First-principles data

crystal & space group & method & shear modulus [GPa] & Young's modulus [GPa] & Poisson ratio & density [g/cm³] & K [GPa] & universal elastic anisotropy index \\
\hline
GaLa6Sb2 & P-62m & r2SCAN+rVV10 & 25.3 & 64.8 & 0.28 & 6.44 & 48.9 & 0.14 \\
C40H24N2Ni2O10 & P-1 & r2SCAN+rVV10 & 5.5 & 14.8 & 0.33 & 1.53 & 9.9 & 13 \\
SrY3Fe4O12 & Pm & r2SCAN+U & 83.1 & 216 & 0.30 & 5.62 & 182 & 0.15 \\
Al8Co4Sr & I4/mmm & r2SCAN & 84.6 & 204 & 0.21 & 4.69 & 115 & 0.18 \\
Sr3GeSe4 & Pmn21 & r2SCAN+rVV10 & 22.1 & 56.3 & 0.27 & 4.60 & 41.6 & 2.0 \\
TiZr2Si2 & P4/mbm & r2SCAN & 99.2 & 241 & 0.21 & 5.35 & 140 & 0.26 \\
Pt9RhSc2 & P4/mmm & r2SCAN & 91.3 & 242 & 0.32 & 17.4 & 229 & 0.30 \\
Au3Ba8N & C222 & r2SCAN & 7.4 & 19.1 & 0.28 & 5.14 & 14.1 & 0.38 \\
LaRhGe & I41md & r2SCAN & 22.5 & 62.9 & 0.40 & 7.69 & 100 & 0.57 \\
Ti2ZrBa3O9 & P-3m1 & r2SCAN & 111 & 274 & 0.24 & 6.14 & 174 & 0.01 \\
Pd9ScY2 & P4/mmm & r2SCAN & 57.9 & 153 & 0.32 & 9.79 & 144 & 0.51 \\
Nb2TiZr & P4mm & r2SCAN & 29.5 & 81.8 & 0.39 & 7.01 & 120 & 0.84 \\